Relaxed structures from a DFT study of a vacancy of Ge next to interstitial H in Ge (Fd-3m)

They can include metastable forms and reference structures, such as a clean host or a free molecule. Learned potentials proposed many of the starting structures, and made any amorphous part.

A periodic cell (Ge439H, charge -1, net moment 2 μB), relaxed in r2SCAN:
440
Lattice="-14.1901 8.5141 17.0281 -8.5141 -17.0281 -14.1901 5.676 -5.676 22.7042" pbc="T T T"
Ge -8.523 -17.035 -11.348
Ge -7.101 -15.613 -9.937
Ge -8.52 -14.194 -8.515
Ge -5.677 -11.354 -8.515
Ge -7.101 -18.45 -7.101
Ge -9.941 -15.616 -7.103
Ge -12.777 -12.782 -7.105
Ge -7.099 -12.774 -7.099
Ge -8.519 -17.029 -5.681
Ge -11.354 -14.194 -5.681
Ge -5.678 -14.193 -5.679
Ge -8.516 -11.354 -5.677
Ge -5.676 -8.516 -5.677
Ge -7.099 -15.612 -4.261
Ge -9.937 -12.773 -4.26
Ge -7.097 -9.934 -4.258
Ge -4.259 -7.097 -4.258
Ge -15.611 -12.759 -4.247
Ge -5.678 -17.028 -2.84
Ge -8.515 -14.191 -2.84
Ge -11.351 -11.352 -2.838
Ge -5.675 -11.355 -2.841
Ge -17.028 -11.343 -2.83
Ge -8.512 -8.512 -2.835
Ge -5.673 -5.679 -2.837
Ge -7.104 -18.447 -1.427
Ge -9.937 -15.612 -1.424
Ge -4.259 -15.61 -1.42
Ge -12.772 -12.773 -1.423
Ge -7.097 -12.772 -1.421
Ge -15.607 -9.926 -1.413
Ge -9.932 -9.931 -1.417
Ge -4.259 -9.937 -1.42
Ge -7.095 -7.091 -1.414
Ge -4.256 -4.26 -1.42
Ge -5.683 -19.865 -0.003
Ge -8.517 -17.029 -0.002
Ge -11.352 -14.192 -0.001
Ge -5.677 -14.191 0
Ge -14.187 -11.352 0
Ge -8.512 -11.353 0.002
Ge -2.836 -11.354 -0.001
Ge -17.025 -8.509 0.006
Ge -11.346 -8.509 0.005
Ge -5.673 -8.516 -0.001
Ge -8.501 -5.665 0.014
Ge -2.835 -5.68 -0.002
Ge -5.66 -2.853 0.015
Ge -4.262 -18.448 1.418
Ge -7.098 -15.611 1.419
Ge -15.608 -12.771 1.419
Ge -9.933 -12.774 1.419
Ge -4.258 -12.771 1.418
Ge -18.447 -9.93 1.421
Ge -12.767 -9.931 1.419
Ge -7.096 -9.93 1.42
Ge -15.604 -7.089 1.423
Ge -9.926 -7.084 1.423
Ge -4.255 -7.099 1.416
Ge -1.415 -4.261 1.416
Ge -7.108 -4.228 1.452
Ge -4.286 -1.408 1.453
Ge -5.68 -17.03 2.841
Ge -14.188 -14.191 2.839
Ge -8.515 -14.194 2.842
Ge -2.838 -14.191 2.839
Ge -11.349 -11.351 2.84
Ge -5.676 -11.351 2.838
Ge -17.024 -11.35 2.839
Ge -19.867 -8.515 2.841
Ge -14.179 -8.506 2.84
Ge -8.507 -8.505 2.842
Ge -2.835 -8.516 2.834
Ge -5.659 -5.667 2.823
Ge -11.321 -5.647 2.849
Ge -2.845 -2.855 2.823
Ge -8.267 -2.696 3.004
Ge -5.817 -0.259 3.016
Ge -9.856 -4.195 4.218
Ge -4.318 1.34 4.22
Ge -4.263 -21.287 4.261
Ge -7.098 -18.452 4.262
Ge -9.933 -15.618 4.264
Ge -4.259 -15.611 4.258
Ge -12.769 -12.772 4.256
Ge -7.096 -12.772 4.257
Ge -15.604 -9.929 4.256
Ge -9.929 -9.929 4.254
Ge -4.258 -9.929 4.256
Ge -18.447 -7.094 4.257
Ge -12.754 -7.08 4.254
Ge -7.09 -7.073 4.251
Ge -1.425 -7.09 4.254
Ge -15.604 -4.253 4.257
Ge -4.288 -4.225 4.267
Ge -1.44 -1.424 4.251
H -7.738 -0.794 4.854
Ge -5.835 -2.666 5.4
Ge -5.683 -19.873 5.686
Ge -8.517 -17.042 5.69
Ge -2.841 -17.03 5.68
Ge -11.351 -14.193 5.678
Ge -5.678 -14.193 5.679
Ge -14.187 -11.351 5.676
Ge -8.513 -11.35 5.676
Ge -2.84 -11.351 5.675
Ge -17.026 -8.514 5.676
Ge -11.347 -8.508 5.675
Ge -5.679 -8.504 5.668
Ge -19.868 -5.678 5.677
Ge -14.183 -5.674 5.676
Ge -8.513 -5.651 5.672
Ge -2.851 -5.662 5.66
Ge -11.328 -2.844 5.661
Ge -0.009 -2.835 5.668
Ge -2.859 0.001 5.674
Ge -8.607 0.09 5.758
Ge -7.059 -4.177 6.996
Ge -4.329 -1.453 7.002
Ge -4.261 -18.452 7.099
Ge -12.769 -15.614 7.097
Ge -7.097 -15.615 7.099
Ge -15.608 -12.772 7.094
Ge -9.932 -12.772 7.094
Ge -4.259 -12.772 7.095
Ge -18.449 -9.934 7.093
Ge -12.768 -9.93 7.092
Ge -7.093 -9.928 7.09
Ge -1.422 -9.929 7.092
Ge -15.607 -7.094 7.092
Ge -9.924 -7.086 7.085
Ge -4.263 -7.081 7.085
Ge -18.448 -4.258 7.092
Ge -12.76 -4.251 7.084
Ge -1.433 -4.252 7.086
Ge -15.607 -1.417 7.094
Ge -9.965 -1.411 7.121
Ge -7.102 1.448 7.119
Ge -2.844 -19.872 8.521
Ge -5.682 -17.037 8.521
Ge -14.188 -14.192 8.515
Ge -8.515 -14.193 8.516
Ge -2.841 -14.192 8.516
Ge -17.028 -11.352 8.513
Ge -11.35 -11.35 8.513
Ge -5.678 -11.35 8.512
Ge -19.868 -8.515 8.512
Ge -14.187 -8.513 8.512
Ge -8.513 -8.507 8.508
Ge -2.844 -8.506 8.507
Ge -17.027 -5.676 8.512
Ge -11.346 -5.673 8.508
Ge -0.008 -5.67 8.507
Ge -5.69 -5.634 8.469
Ge -14.184 -2.838 8.509
Ge -8.5 -2.839 8.484
Ge -2.876 -2.824 8.472
Ge -11.372 0.006 8.532
Ge -5.673 -0.013 8.485
Ge -8.518 2.857 8.53
Ge -4.269 -21.293 9.938
Ge -7.1 -18.465 9.94
Ge -1.423 -18.45 9.934
Ge -9.932 -15.615 9.935
Ge -4.261 -15.615 9.934
Ge -12.769 -12.771 9.932
Ge -7.095 -12.772 9.931
Ge -1.422 -12.771 9.932
Ge -15.608 -9.933 9.931
Ge -9.93 -9.93 9.929
Ge -4.259 -9.928 9.928
Ge -18.448 -7.097 9.929
Ge -12.767 -7.092 9.928
Ge -7.092 -7.072 9.907
Ge -1.424 -7.091 9.927
Ge -15.606 -4.257 9.928
Ge 1.41 -4.253 9.928
Ge -9.922 -4.25 9.916
Ge -4.264 -4.25 9.911
Ge -18.449 -1.42 9.93
Ge -12.783 -1.416 9.943
Ge -7.099 -1.415 9.916
Ge -1.441 -1.42 9.909
Ge -9.938 1.424 9.937
Ge -4.264 1.41 9.918
Ge -11.35 -8.512 11.349
Ge -5.679 -8.5 11.337
Ge -0.004 -8.511 11.349
Ge -14.187 -5.675 11.35
Ge -8.512 -5.671 11.343
Ge -2.846 -5.668 11.34
Ge -17.027 -2.84 11.349
Ge -11.346 -2.837 11.344
Ge -5.68 -2.834 11.339
Ge -0.015 -2.833 11.339
Ge -8.512 0 11.346
Ge -2.843 0 11.343
Ge -5.675 2.835 11.345
Ge -5.705 -19.899 11.365
Ge -8.517 -17.039 11.357
Ge -2.847 -17.038 11.355
Ge -11.351 -14.192 11.352
Ge -5.678 -14.192 11.353
Ge -0.003 -14.192 11.352
Ge -14.189 -11.352 11.351
Ge -8.514 -11.35 11.35
Ge -2.841 -11.349 11.35
Ge -17.027 -8.514 11.351
Ge -14.198 0.001 11.36
Ge -11.354 2.842 11.355
Ge -4.274 -18.465 12.769
Ge -12.771 -15.611 12.772
Ge -7.098 -15.614 12.77
Ge -1.425 -15.614 12.77
Ge -15.61 -12.771 12.77
Ge -9.932 -12.772 12.77
Ge -4.259 -12.771 12.769
Ge -18.449 -9.933 12.768
Ge -12.769 -9.932 12.769
Ge -7.094 -9.926 12.762
Ge -1.422 -9.931 12.769
Ge -15.607 -7.095 12.769
Ge -9.93 -7.093 12.765
Ge -4.259 -7.091 12.763
Ge 1.414 -7.092 12.77
Ge -18.448 -4.26 12.767
Ge -12.766 -4.256 12.766
Ge -7.094 -4.254 12.763
Ge -1.426 -4.255 12.764
Ge -15.614 -1.421 12.774
Ge -9.931 -1.418 12.767
Ge -4.261 -1.42 12.763
Ge -12.773 1.42 12.772
Ge -7.096 1.419 12.767
Ge -9.933 4.261 12.773
Ge -11.35 -17.032 14.19
Ge -5.678 -17.034 14.19
Ge -14.19 -14.19 14.19
Ge -8.513 -14.191 14.191
Ge -2.839 -14.191 14.19
Ge -17.029 -11.351 14.189
Ge -11.35 -11.352 14.191
Ge -0.001 -11.351 14.19
Ge -5.676 -11.347 14.186
Ge -14.188 -8.514 14.191
Ge -8.512 -8.511 14.188
Ge -2.84 -8.51 14.187
Ge -17.028 -5.677 14.189
Ge -11.348 -5.676 14.188
Ge -5.676 -5.673 14.187
Ge -0.006 -5.673 14.188
Ge -14.187 -2.84 14.188
Ge -8.511 -2.838 14.187
Ge -2.841 -2.837 14.187
Ge -17.03 -0.002 14.192
Ge -11.35 -0.001 14.188
Ge -5.675 -0.001 14.188
Ge -14.189 2.838 14.191
Ge -8.512 2.838 14.189
Ge -11.35 5.678 14.192
Ge -9.934 -15.61 15.609
Ge -4.26 -15.611 15.607
Ge -12.771 -12.771 15.61
Ge -7.095 -12.769 15.607
Ge -1.421 -12.771 15.609
Ge -15.61 -9.933 15.609
Ge -9.93 -9.932 15.608
Ge -4.257 -9.932 15.608
Ge 1.415 -9.931 15.611
Ge -12.767 -7.095 15.609
Ge -7.092 -7.095 15.608
Ge -1.422 -7.094 15.609
Ge -15.607 -4.259 15.607
Ge -9.929 -4.258 15.608
Ge -4.257 -4.258 15.609
Ge 1.415 -4.257 15.608
Ge -12.769 -1.421 15.607
Ge -7.093 -1.421 15.608
Ge -1.421 -1.421 15.608
Ge -15.609 1.417 15.608
Ge -9.932 1.418 15.608
Ge -4.257 1.416 15.608
Ge -12.77 4.258 15.608
Ge -8.512 -17.033 17.025
Ge -11.35 -14.189 17.03
Ge -5.675 -14.188 17.028
Ge -14.19 -11.351 17.03
Ge -8.511 -11.35 17.031
Ge -2.836 -11.35 17.029
Ge -17.029 -8.514 17.029
Ge -11.346 -8.514 17.032
Ge -5.672 -8.512 17.031
Ge -0.002 -8.513 17.031
Ge -14.188 -5.677 17.028
Ge -8.51 -5.677 17.03
Ge -2.838 -5.676 17.032
Ge 2.833 -5.677 17.031
Ge -11.349 -2.84 17.028
Ge -5.674 -2.84 17.031
Ge -0.003 -2.841 17.032
Ge -14.187 -0.002 17.026
Ge -8.511 -0.002 17.028
Ge -2.838 -0.003 17.031
Ge -11.349 2.837 17.027
Ge -14.189 5.672 17.027
Ge -7.095 -15.61 18.444
Ge -15.612 -12.769 18.449
Ge -9.932 -12.77 18.449
Ge -4.256 -12.769 18.45
Ge -12.769 -9.933 18.449
Ge -15.609 -7.096 18.447
Ge -12.768 -4.26 18.447
Ge -15.606 -1.422 18.446
Ge -9.93 -1.422 18.448
Ge -12.768 1.416 18.447
Ge -7.094 1.417 18.447
Ge -9.932 4.258 18.447
Ge -12.776 7.095 18.448
Ge -12.773 -15.604 18.45
Ge -7.09 -9.932 18.451
Ge -1.42 -9.933 18.452
Ge -9.924 -7.097 18.453
Ge -4.253 -7.098 18.454
Ge 1.416 -7.095 18.452
Ge -7.089 -4.262 18.452
Ge -1.418 -4.262 18.454
Ge -4.254 -1.425 18.452
Ge -14.191 -14.186 19.87
Ge -8.51 -14.189 19.868
Ge -17.033 -11.352 19.869
Ge -11.349 -11.35 19.87
Ge -5.669 -11.347 19.874
Ge -14.19 -8.514 19.869
Ge -8.501 -8.513 19.879
Ge -2.83 -8.511 19.878
Ge 2.839 -8.518 19.868
Ge -11.348 -5.678 19.868
Ge -5.669 -5.678 19.876
Ge -0.004 -5.684 19.879
Ge -14.187 -2.841 19.866
Ge -8.509 -2.841 19.868
Ge -2.836 -2.845 19.877
Ge -11.349 -0.003 19.865
Ge -5.674 -0.003 19.869
Ge -14.188 2.834 19.862
Ge -8.513 2.837 19.866
Ge -11.354 5.675 19.865
Ge -12.771 -12.769 21.289
Ge -7.09 -12.768 21.288
Ge -15.612 -9.934 21.287
Ge -9.928 -9.932 21.29
Ge -4.249 -9.929 21.3
Ge -12.77 -7.096 21.287
Ge -7.073 -7.1 21.306
Ge -1.414 -7.102 21.31
Ge 4.25 -7.097 21.291
Ge -15.61 -4.257 21.285
Ge -9.928 -4.26 21.288
Ge -4.246 -4.269 21.3
Ge 1.413 -4.266 21.301
Ge -12.77 -1.42 21.285
Ge -7.091 -1.424 21.289
Ge -1.415 -1.444 21.309
Ge -9.933 1.417 21.286
Ge -12.776 4.257 21.284
Ge -14.192 -11.352 22.709
Ge -8.505 -11.347 22.71
Ge -11.349 -8.513 22.709
Ge -5.638 -8.504 22.742
Ge -14.19 -5.677 22.705
Ge -8.506 -5.677 22.708
Ge -2.832 -5.683 22.737
Ge 2.825 -5.69 22.72
Ge -0.012 -2.88 22.747
Ge -11.35 -2.839 22.704
Ge -5.67 -2.844 22.708
Ge -14.193 0.003 22.699
Ge -8.512 -0.002 22.705
Ge -2.837 -0.008 22.709
Ge -11.353 2.838 22.702
Ge -15.614 -12.773 24.126
Ge -12.771 -9.933 24.125
Ge -7.079 -9.929 24.129
Ge -15.611 -7.097 24.124
Ge -9.928 -7.096 24.126
Ge -12.771 -4.257 24.124
Ge -7.083 -4.267 24.13
Ge -9.932 -1.422 24.124
Ge -4.247 -1.433 24.13
Ge -12.776 1.421 24.12
Ge -7.092 1.416 24.124
Ge -9.934 4.256 24.122
Ge -4.168 -7.139 24.201
Ge -1.378 -4.354 24.207
Ge -11.349 -11.349 25.546
Ge -14.192 -8.515 25.545
Ge -8.503 -8.51 25.547
Ge -11.35 -5.676 25.543
Ge -5.649 -5.69 25.538
Ge -2.824 -2.866 25.541
Ge -14.193 -2.836 25.54
Ge -8.509 -2.841 25.542
Ge -11.354 0.002 25.54
Ge -5.671 -0.006 25.543
Ge -8.513 2.837 25.541
Ge -11.355 5.677 25.539
Ge -12.771 -7.095 26.962
Ge -7.082 -7.091 26.964
Ge -9.932 -4.257 26.962
Ge -4.294 -4.222 26.969
Ge -12.774 -1.417 26.96
Ge -7.111 -1.404 26.964
Ge -1.422 -1.433 26.964
Ge -9.943 1.427 26.96
Ge -11.35 -8.514 28.381
Ge -8.51 -5.676 28.379
Ge 0.007 -2.862 28.366
Ge -11.354 -2.837 28.379
Ge -5.7 -2.814 28.385
Ge -8.526 0.012 28.382
Ge -11.36 2.845 28.378
Ge -12.774 -4.257 29.799
Ge -7.103 -4.251 29.803
Ge -9.94 -1.415 29.8
Ge -4.263 -1.411 29.803
Ge -7.1 1.423 29.801
Ge -9.938 4.26 29.798
Ge -11.352 -5.676 31.218
Ge -8.52 -2.834 31.221
Ge -11.357 0.003 31.219
Ge -5.679 0.006 31.221
Ge -8.518 2.842 31.22
Ge -9.938 -4.255 32.639
Ge -7.097 -1.416 32.638
Ge -9.937 1.421 32.639
Ge -11.354 -2.837 34.058
Ge -8.515 0.002 34.057
Ge -9.933 -1.418 35.475
Ge -7.097 1.421 35.478
Ge -8.519 2.836 36.899
